DFT results

Task: estimate the r2SCAN+rVV10 result for a sheet of MoSSe [P63mc, no. 186] (2L) (remark: doubtful).
Answer: electron affinity (EA) 3.70 eV